Simulation summary

A surface Ir atom (bonded to 9 Ir, and to C and Al of the adsorbate; 1.1 Å below the adsorbate-free surface's top heavy atom) beside reacted AlMe2Cl (split into CH3AlCl (on Ir and O) and CH3 (on O)) on Ir(111), with a quarter layer of O in fcc hollows (2×2) (coverage 0.98 per nm²) was studied in r2SCAN ΔSCF on r2SCAN+rVV10 geometries (remark: its lab check passed, but had no case like this; other products may be lower), where its Ir 4f7/2 XPS peak position on a Fermi-referenced binding-energy scale calibrated with one measured line equals 60.45 eV, its E_B(Ir 4f7/2) − E_B(substrate Ir 4f7/2) equals -0.36 eV, its initial-state component of the Ir 4f7/2 binding energy shift with respect to the substrate line equals -0.54 eV and its final-state (screening) contribution to the Ir 4f7/2 binding energy shift from the substrate line equals 0.18 eV.